Computed values

[harmonic transition-state theory on RPBE//rev-vdW-DF2] the reaction SiF3N(CH3)2* → SiF2N(CH3)2* + F* on Ni/Si-terminated NiSi(010) (axes b < a < c): log₁₀(k_−1/s⁻¹), reverse step, per site with θ = 1 for each reacting adsorbate, T = 300 °C = -1.4, log10 of the reactive uptake coefficient per gas-surface collision at T = 300 °C = -17.2
[DFT-r2SCAN] monoclinic ZrO2 (P21/c), Nb on Zr's site next to a vacancy of O, in its lowest form at each charge (remark: the supercell may bias an open shell's anisotropy; not checked against measurements): minimum principal component of the elastic dipole tensor for q = 0 (positive = expansive) = -5.9 eV, middle principal value of the elastic dipole tensor Pij at q = 0 (positive = expands the crystal) = -3.7 eV, largest principal value of the elastic dipole tensor in charge state 0 (positive for lattice expansion) = -2.8 eV
[DFT-r2SCAN] zinc-blende InP (F-43m), Y migration by the vacancy mechanism, path: the lowest for long-range travel, on In's site, paired with a vacancy of In, charge -3 (remark: a rival form or path lies close; this method missed its lab check): migration barrier at a hydrostatic volumetric strain of -1.5% = 1.742 eV, migration barrier at a hydrostatic volumetric strain of +1.5% = 1.760 eV, lowest migration barrier over all orientations under -2% biaxial strain in the (001) plane = 1.615 eV, lowest migration barrier over all orientations under +2% biaxial strain in the (001) plane = 1.639 eV, lowest migration barrier over all orientations with uniaxial stress along [110] giving -1% strain = 1.690 eV, lowest migration barrier over all orientations with uniaxial stress along [110] giving +1% strain = 1.723 eV
[optB86b-vdW] bilayer of H-MoSTe (S-Mo-Te from the bottom) midway between AbA BaB and AbA CbC stacking, registry given bottom first, anions in caps (remark: not checked against measurements; rough, as the gap is nearly or fully closed): electrostatic potential jump from the vacuum below to the vacuum above = 2563.9 mV
[HSE06 ΔSCF on r²SCAN geometries] amorphous In-Ga-Zn-O (In:Ga:Zn = 2:1:3), In atom (neighbours O at 2.07, 2.11, 2.12, 2.22 and 2.52 Å; nearest metal Zn at 3.02 Å; 3.57 Å from the defect) at an O vacancy (charge +2; the missing O was bonded to 3 In and 1 Zn; nearest metals In at 2.1 Å, In at 2.4 Å, In at 2.7 Å, Zn at 2.8 Å and Zn at 3.4 Å) (remark: not checked against measurements; a learned potential made the glass; includes a lasting rearrangement of the glass; without the cell's charged background, about 0.2 eV higher per unit of positive charge): ΔEB(In 3d) with respect to the pristine-film In average = 0.48 eV
[rev-vdW-DF2] 6-layer stack of BN in Ab Ca Bc Ca Ab Bc stacking, registry given bottom first, anions in caps (remark: not checked against measurements): vacuum-aligned VBM (upper-side vacuum) = -5.672 eV, CBM energy referenced to the top-surface vacuum level = -1.603 eV
[TASK] substitutional indium (In_Al) near the interface in an amorphous Al2O3-on-InGaZn4O7 stack, both layers amorphous, at a depth of 0.9 Å in amorphous Al2O3 from interface 2, 5-fold coordinated by O (remark: one site in one model; shallow levels aren't counted): charge state stable throughout the band gap of amorphous InGaZn4O7 = 0.00 e
[HISS] CuAu-I ordered In0.5Ga0.5As, Cu-on-Ga substitution, spin state with total moment 1 μB for defect charge -1 and 0 μB for defect charge -2 (remark: such values missed their lab check): vertical PL energy, conduction band electron captured by the defect at q = -1 = 0.31 eV, vertical photoionization energy for electron emission from charge state -2 = 0.52 eV, classical (Franck-Condon) emission energy for radiative hole capture at charge -2 = 0.42 eV, vertical optical transition energy for hole ionization at q = -1 = 0.63 eV
[RPBE on r²SCAN geometries] Cl-Ge(100)(2×1) with one Ge-Cl bond on each dimer atom, recoil ejection of GeCl from the surface, 25° off-normal (outward) kick at a random open azimuth on the entire GeCl unit, its Ge 2.03 Å under the highest atom and 3-fold Ge-Ge bonded to the surface, 1.28 nm² surface cell at 0 K (remark: the same calculation in r2SCAN missed its lab check on differences between elements' cohesive energies): unrelaxed binding energy of GeCl (cost of removal as a neutral unit, all atoms fixed) = 3.73 eV
[PBEsol ΔSCF on r²SCAN+rVV10 geometries] pristine copper (111) substrate, surface Cu atom (bonded to 9 Cu, and to Ga of the adsorbate; 0.1 Å below the adsorbate-free surface's top heavy atom) beside intact adsorbed GaF3, surface coverage 1.14 nm⁻² (remark: its lab check passed, but had no case like this): Cu 2p3/2 binding energy (referenced to the Fermi level, calibrated to one measured line) = 932.98 eV, Cu 2p3/2 core-level shift with respect to the substrate line = 0.17 eV
[HSE06 on r²SCAN+rVV10 geometries] polar orthorhombic ZrO2 (space group 29) with cation-site Sr at 6.25% and compensating O vacancies on 3.12% of the O sublattice, epitaxially strained to the (111) plane of the polar phase at 0% biaxial strain, in its own lowest-energy orientation, single Zr30Sr2O62 SQS (remark: not checked against measurements): ΔE relative to the polar Pca2_1 film = 0.0 meV per formula unit
[one-shot HSE06 on r²SCAN+rVV10 orbitals and geometries] Pca2_1 HfO2 (111) slab in vacuum (6 cation layers), Si-doped in the outermost cation plane of the negative polar face, 1 Hf replaced per 1×2 cell of 90 Å², 2 H⁺ per cell added to that face and 2 OH⁻ to the positive face, polar axis c (remark: not checked against measurements; sensitive to the arrangement of H; the k-mesh can miss a band edge): ionization energy I at the face with positive polarization charge = 7.20 eV, ionization energy of the negative polar surface = 7.13 eV, electron affinity E_vac − EC on the side with positive bound polarization charge = 1.51 eV, EA (negative polar face) = 1.45 eV, calculated band gap Eg (counting any surface states) = 5.68 eV
[rev-vdW-DF2] hydroxylated α-cristobalite SiO2(101) (single silanols, 4.9 OH/nm²), band of the skeletal bend at O bonded to C and Hf (mixed with the skeletal bend at Hf bonded to two Cl and four O; one mode per cell) at the reacting site after the step O-HfCl3* + HCOOH → O-HfCl2(O2CH)* + HCl (earlier: HfCl4 binds at O-H and loses Cl as HCl), A_cell = 1.6 nm² (remark: such values missed their lab check in r2SCAN+rVV10; the product may have lower forms): harmonic frequency = 807 cm^-1
[DFT-PBEsol] bare Ru(0001), band of the antisymmetric C-H stretch of CH3 bonded to three Ru (6 modes per cell) at the reacting site after the step AlMe2* → AlMe* + Me* (earlier: AlMe3 monomer dissociates at its bond to Me), 1.0 nm² cell (remark: not checked against measurements; one Me had left the Al atom beforehand, which the equation doesn't show; the product may have lower forms): infrared intensity I⊥ (per cell, field perpendicular to the surface plane) = 0.0 km/mol
[optB88-vdW//rev-vdW-DF2] SiHCl3 adsorbed on Si-terminated MnP-type RhSi(011) (axes b < a < c) precovered with 20.2 Rh per nm², 1.58 nm² cell (remark: the same calculation in rev-vdW-DF2 missed its lab check on clean surfaces; an adsorbed state may be short-lived; it may split as it lands): adsorption energy E_ads (negative = bound) = -0.88 eV, change in adsorption energy relative to the clean surface (positive = weaker binding) = -0.30 eV
[harmonic transition-state theory on rev-vdW-DF2] the reaction acac* → CH3C(CH)O* + CH3CO* on Al/Cu-terminated η2-CuAl(001) (axes b < c < a), acac: acetylacetonate (remark: this method missed its lab check on barriers): log₁₀ of the forward rate constant kf (s⁻¹) at 200 °C = 7.0, log₁₀ of the forward rate constant kf (s⁻¹) at 300 °C = 7.8, log₁₀ of the forward rate constant kf (s⁻¹) at 400 °C = 8.3, log₁₀(k_−1/s⁻¹), reverse step, per site with θ = 1 for each reacting adsorbate, T = 300 °C = 7.2
[rev-vdW-DF2] monoclinic HfO2(001) after amination, bearing bridging NH2 at 3.8 nm⁻² and bridging OH at 3.8 nm⁻², band of the rock of NH2 bonded to two Hf (2 modes per cell) at the reacting site before the step N-H* + MoO2Cl2 → N-MoO2Cl* + HCl, A_cell = 1.1 nm² (remark: not checked against measurements): infrared intensity I⊥ (per cell, field perpendicular to the surface plane) = 1.4 km/mol
[HSE06 ΔSCF on r²SCAN geometries] amorphous In-Ga-Zn-O (In:Ga:Zn = 3:1:2), O atom (neighbours Zn at 1.86 Å (which has 4 O), Zn at 1.95 Å (4 O), Zn at 1.99 Å (4 O), In at 2.45 Å (4 O); 3.61 Å from the defect) at an O vacancy with one H 2.1 Å away (charge -1; as H on metal; the missing O was bonded to 3 In; the metals nearest to the vacant site are In at 1.8 Å, In at 2.1 Å, In at 2.5 Å, In at 3.7 Å and In at 3.7 Å) (remark: not checked against measurements; a learned potential made the glass; the structure isn't a minimum in HSE06; it may ionize in a larger cell; metals trap two of the electrons, and in HSE06 such forms are almost never as stable as charge +1; without the cell's charged background, about 0.2 eV higher per unit of positive charge): ΔEB(O 1s) with respect to the pristine-film O average = -0.52 eV
[PBEsol on HSE06 geometries] alpha-Al2O3 (R-3c), Zn–Zr complex (Zn_Al–Zr_Al), charge +1, spin 1/2, about C1 symmetry, nucleus: Zr with 6 O at 1.96 to 2.19 Å, part of the defect, 4.28 Å from the atom with the most spin (remark: the isotropic part is numerically unsure by about 3 MHz; the isotropic part lacks core polarization): isotropic hyperfine parameter a for zirconium-91 = 0.36 MHz
[RPBE] threefold-coordinated Si with two O and one Ge neighbours near the SiO2/Ge(001) interface, 1.1 Å into the amorphous SiO2 from interface 2, total charge 0, reaction: Si• + H2 → Si-H + H (remark: one path at one site in one model; the bonds that change differ from those named; the released atom ends up bonded, not free; an end point may not be fully relaxed; the same calculation in HSE06 missed its lab check): reverse barrier = 1.42 eV
[PBEsol + harmonic transition-state theory on rescaled r²SCAN geometries and vibrations] Ni2Si (nickel silicide) (Pnma), He diffusing interstitially, in a 1 bar helium atmosphere, along [010] where transport is fastest, solute assumed to remain dilute and form no compounds (remark: not checked against measurements; an unconverged hop may be higher): base-10 logarithm of the permeability in atoms per meter per second at 100 °C = -52.5, base-10 logarithm of the permeability in atoms per meter per second at 400 °C = -21.9, base-10 logarithm of the permeability in atoms per meter per second at 800 °C = -7.6
[ωB97M-V//ωB97X-D3(BJ)] protonolysis reaction Al(CH3)2Cl + (CH3)3CNH2 → Al((CH3)3CNH)(CH3)2 + HCl in the gas phase: ΔH_rxn at 298 K = 75.4 kJ mol⁻¹, reaction Gibbs free energy (T = 100 °C, p = 1 bar) = 89.1 kJ mol⁻¹, reaction Gibbs free energy (T = 200 °C, p = 1 bar) = 93.0 kJ mol⁻¹, reaction Gibbs free energy (T = 300 °C, p = 1 bar) = 96.7 kJ mol⁻¹, reaction Gibbs free energy (T = 400 °C, p = 1 bar) = 100.4 kJ mol⁻¹
[optB88-vdW//rev-vdW-DF2] Si-terminated IrSi(011) (axes b < a < c) precovered with 2.5 CH2CHCH2 per nm² with adsorbed atomic Cl, lateral cell area: 1.57 nm² (remark: the same calculation in rev-vdW-DF2 missed its lab check on clean surfaces): adsorption energy E_ads (negative = bound) = -3.37 eV, change in adsorption energy relative to the clean surface (positive = weaker binding) = 0.23 eV
[LAK with a full core hole on r²SCAN geometries] amorphous Ga-Zn-O with Ga:Zn = 2:1, O atom (neighbours Ga at 1.81 Å (which has 4 O), Zn at 1.84 Å (4 O), Zn at 1.95 Å (4 O)), quenched structure 5, no defects, broadening of 1 eV, energy axis shifted so the ZnO peak matches experiment (remark: such values missed their lab check; a learned potential made the glass): leading-edge position of the O K-edge XAS at σ_abs = 0.25 Mb = 532.45 eV, O K-edge XAS intensity-weighted average energy (IWAE, 528–548 eV) = 538.68 eV, position of the 1st of 3 absorption peaks at the O K edge = 535.4 eV, hν at the 2nd of 3 O K-edge absorption maxima = 541.3 eV, energy of the 3rd of 3 peaks in the O K-edge XAS spectrum = 543.7 eV
[rev-vdW-DF2//r²SCAN+rVV10] S-covered Ag(111) at a coverage of 10.4 S atoms/nm², starting from the clean surface, reaction H2S(g) → S(surface) + H2(g), A = 0.86 nm² per surface cell (remark: r2SCAN+rVV10 missed its lab check; a rebuilt layer, which a real surface needn't reach): avg. reaction energy, zero to current coverage = -0.30 eV
[HSE06 ΔSCF on r²SCAN+rVV10 geometries] hydroxylated hexagonal La2O3(0001) (10.0 OH/nm²), C atom (bonded to 3 H and C) of intact adsorbed acetic acid, surface coverage 0.83 nm⁻² (remark: not checked against measurements; one of several forms of this termination; the surface is metastable, as it has a lower form; at best metastable, as a reacted form is lower; a bond of the surface opens; a little less sure, as it converged slowly): C 1s XPS chemical shift referenced to the C atom bonded to C and 3 H in the free AcOH molecule = -2.59 eV
[r²SCAN-D4//ωB97X-D3(BJ)] gas-phase dissociative ionization e⁻ + Nb(SiMe3)Cl4 → NbCl4⁺ + SiMe3 + 2 e⁻ (remark: not checked against measurements): thermodynamic energy threshold E_thr at 0 K = 9.13 eV
[DFT-r2SCAN] amorphous Ga-Zn oxide (Ga:Zn = 1:2), Zn atom (bonded to 4 O at 1.87 to 2.07 Å), defect-free, quenched sample 7 (remark: such values missed their lab check; a learned potential made the glass; the sign means little, as η is near 1): ⁶⁷Zn NMR quadrupolar coupling parameter C_Q = 20.1 MHz, asymmetry ηQ of the quadrupole coupling tensor = 0.96
[DFT-r2SCAN] amorphous In-Ga-Zn oxide (In:Ga:Zn = 3:1:1), In atom (neighbours O at 2.09, 2.09, 2.10, 2.16 and 2.21 Å; nearest metal Zn at 3.09 Å; 4.26 Å from the defect) at an O vacancy with one H 3.0 Å away (charge 0; as H on metal; the missing O was bonded to 2 In, 1 Ga and 1 Zn; the metals nearest to the vacant site are In at 2.0 Å, In at 2.1 Å, In at 2.5 Å, Zn at 2.6 Å and Ga at 3.2 Å) (remark: not checked against measurements; a learned potential made the glass; this method's Ga and In couplings were 30 to 70% too small in two measured radicals; the isotropic part lacks core polarization; this form is never the stable one in HSE06): isotropic hyperfine interaction with the indium-115 nucleus = 42.5 MHz, ¹¹⁵In HFCC (smallest-magnitude principal component) = 40.9 MHz, principal value of A(¹¹⁵In) with the second-largest magnitude = 41.2 MHz, principal ¹¹⁵In hyperfine coupling constant of greatest magnitude = 45.4 MHz
[HSE06 ΔSCF on r²SCAN geometries] Ga2O3 with an amorphous structure, O atom (neighbours Ga at 1.78 Å (which has 4 O), Ga at 1.83 Å (5 O)), pristine, quenched model 7 (remark: not checked against measurements; a learned potential made the glass): ΔEB(O 1s) with respect to the pristine-film O average = -0.40 eV
[rev-vdW-DF2] pristine (111) facet of Al, ordered monolayer of the carboxylic acid C13H23F3O2 (R-COOH → RCOO* + ½ H2, R = 12,12,12-trifluorododecyl), molecules packed at 4.84 per nm², 1 to a cell (remark: this kind of calculation missed its lab check): monolayer thickness (top atom of the uncoated surface to top atom of the molecules, excluding H) = 16.7 Å
[r²SCAN ΔSCF] amorphous Al2O3 film with TaN(001) top and bottom electrodes, O atom (bonded to 4 Al at 1.87 to 2.10 Å; 5.4 Å into the amorphous Al2O3 from the electrode's outer plane) in a stack (remark: atoms' shifts narrowly missed their lab check; one small model of the interface; the stack has a lower, rebuilt form; the oxide's binding energies are probably too high): O 1s BE (vs. EF, calibrated to one measured line) = 532.67 eV